isolated Zn adatom at a close-packed step edge of Ag(100); transition-state theory on RPBE with r²SCAN+rVV10's prefactor (remark: the same calculation in r2SCAN+rVV10 missed its lab check on barriers; the prefactor is assumed, and may be tenfold off); rate constant k(25 °C) per path for descent of the step by the exchange mechanism 1.6e+07 s⁻¹; rate constant k(100 °C) per path for descent of the step by the exchange mechanism 2e+08 s⁻¹; rate constant k(250 °C) per path for descent of the step by the exchange mechanism 3.5e+09 s⁻¹; rate constant k(400 °C) per path for descent of the step by the exchange mechanism 1.7e+10 s⁻¹
isolated Cu adatom at a close-packed step edge of Pd(100); transition-state theory on RPBE with PBEsol's prefactor (remark: the same calculation in r2SCAN+rVV10 missed its lab check on barriers; the slab's magnetism may be an artefact; the prefactor is assumed, and may be tenfold off); rate constant k(25 °C) per path for descent of the step by the exchange mechanism 20 s⁻¹; rate constant k(100 °C) per path for descent of the step by the exchange mechanism 3700 s⁻¹; rate constant k(250 °C) per path for descent of the step by the exchange mechanism 1.4e+06 s⁻¹; rate constant k(400 °C) per path for descent of the step by the exchange mechanism 3.8e+07 s⁻¹
isolated Mo adatom on Zr(0001) at an A step (square microfacet); transition-state theory on RPBE with PBEsol's prefactor (remark: the same calculation in r2SCAN+rVV10 missed its lab check on barriers; the slab's magnetism may be an artefact; the prefactor is assumed, and may be tenfold off); rate constant k(25 °C) per path for descent of the step by the exchange mechanism 1.6e+11 s⁻¹
single Mn adatom at a triangular-microfacet step edge (B step) on the (0001) face of Ru; transition-state theory on RPBE with PBEsol's prefactor (remark: the same calculation in r2SCAN+rVV10 missed its lab check on barriers; the prefactor is assumed, and may be tenfold off); rate constant k(25 °C) per path for descent of the step by the exchange mechanism 0.0022 s⁻¹; rate constant k(100 °C) per path for descent of the step by the exchange mechanism 2.3 s⁻¹; rate constant k(250 °C) per path for descent of the step by the exchange mechanism 6600 s⁻¹; rate constant k(400 °C) per path for descent of the step by the exchange mechanism 540000 s⁻¹
isolated Mo adatom at a close-packed step edge of V(110); transition-state theory on PBEsol (remark: the same calculation in r2SCAN+rVV10 missed its lab check on barriers; the adatom is metastable, as it's lower once it enters or rearranges the surface; the prefactor is assumed, and may be tenfold off; only a scale, as the barrier is under 3 kT); rate constant k(25 °C) per path for descent of the step by the exchange mechanism 1.3e+11 s⁻¹; rate constant k(100 °C) per path for descent of the step by the exchange mechanism 2.2e+11 s⁻¹; rate constant k(250 °C) per path for descent of the step by the exchange mechanism 4.1e+11 s⁻¹; rate constant k(400 °C) per path for descent of the step by the exchange mechanism 5.8e+11 s⁻¹
Al/Al(111), single adatom at an A-type step with alternating Al and In edge atoms; transition-state theory on RPBE with r²SCAN+rVV10's prefactor (remark: the same calculation in r2SCAN+rVV10 missed its lab check on barriers; the adatom is metastable, as it's lower once it enters or rearranges the surface; the added element's arrangement is assumed; the prefactor is assumed, and may be tenfold off; only a scale, as the barrier is under 3 kT); rate constant k(25 °C) per path for descent of the step by the exchange mechanism 3.5e+11 s⁻¹; rate constant k(100 °C) per path for descent of the step by the exchange mechanism 5.5e+11 s⁻¹; rate constant k(250 °C) per path for descent of the step by the exchange mechanism 9.3e+11 s⁻¹; rate constant k(400 °C) per path for descent of the step by the exchange mechanism 1.3e+12 s⁻¹
isolated Hf adatom at a close-packed step edge of Ir(100); transition-state theory on PBEsol with r²SCAN+rVV10's prefactor (remark: the same calculation in r2SCAN+rVV10 missed its lab check on barriers; the prefactor is assumed, and may be tenfold off); rate constant k(25 °C) per path for descent of the step by the exchange mechanism 2e-16 s⁻¹; rate constant k(100 °C) per path for descent of the step by the exchange mechanism 8.6e-11 s⁻¹; rate constant k(250 °C) per path for descent of the step by the exchange mechanism 0.00022 s⁻¹; rate constant k(400 °C) per path for descent of the step by the exchange mechanism 0.81 s⁻¹
isolated Ir adatom on Pt(111) at an A step (square microfacet); transition-state theory on PBEsol (remark: the same calculation in r2SCAN+rVV10 missed its lab check on barriers; functionals disagree on its spin; the prefactor is assumed, and may be tenfold off; only a scale, as the barrier is under 3 kT); rate constant k(250 °C) per path for descent of the step by the exchange mechanism 3.3e+11 s⁻¹; rate constant k(400 °C) per path for descent of the step by the exchange mechanism 5.4e+11 s⁻¹
a single Mg adatom at an A step (with a square microfacet) of Co(0001); transition-state theory on r²SCAN+rVV10 with RPBE's prefactor (remark: this method missed its lab check on barriers; the prefactor is assumed, and may be tenfold off); rate constant k(25 °C) per path for descent of the step by the exchange mechanism 0.15 s⁻¹; rate constant k(100 °C) per path for descent of the step by the exchange mechanism 62 s⁻¹; rate constant k(250 °C) per path for descent of the step by the exchange mechanism 57000 s⁻¹; rate constant k(400 °C) per path for descent of the step by the exchange mechanism 2.5e+06 s⁻¹
a single Sb adatom at an A step (with a square microfacet) of Zn(0001); transition-state theory on r²SCAN+rVV10 (remark: this method missed its lab check on barriers; only a scale, as the barrier is under 3 kT); rate constant k(100 °C) per path for descent of the step by the exchange mechanism 1.4e+11 s⁻¹; rate constant k(250 °C) per path for descent of the step by the exchange mechanism 3.1e+11 s⁻¹; rate constant k(400 °C) per path for descent of the step by the exchange mechanism 4.8e+11 s⁻¹
a single Rh adatom at a B step (with a triangular microfacet) of Au(111); transition-state theory on PBEsol with r²SCAN+rVV10's prefactor (remark: the same calculation in r2SCAN+rVV10 missed its lab check on barriers; the adatom is metastable, as it's lower once it enters or rearranges the surface; functionals disagree on its spin; the prefactor is assumed, and may be tenfold off); rate constant k(25 °C) per path for descent of the step by the exchange mechanism 3e+09 s⁻¹; rate constant k(100 °C) per path for descent of the step by the exchange mechanism 1.1e+10 s⁻¹; rate constant k(250 °C) per path for descent of the step by the exchange mechanism 4.8e+10 s⁻¹
single Rh adatom at a triangular-microfacet step edge (B step) on the (0001) face of Hf; transition-state theory on r²SCAN+rVV10 with PBEsol's prefactor (remark: this method missed its lab check on barriers; the program warned about an electronic state; the slab's magnetism may be an artefact; the prefactor is assumed, and may be tenfold off); rate constant k(25 °C) per path for descent of the step by the exchange mechanism 210 s⁻¹; rate constant k(100 °C) per path for descent of the step by the exchange mechanism 23000 s⁻¹; rate constant k(250 °C) per path for descent of the step by the exchange mechanism 4.8e+06 s⁻¹; rate constant k(400 °C) per path for descent of the step by the exchange mechanism 9.4e+07 s⁻¹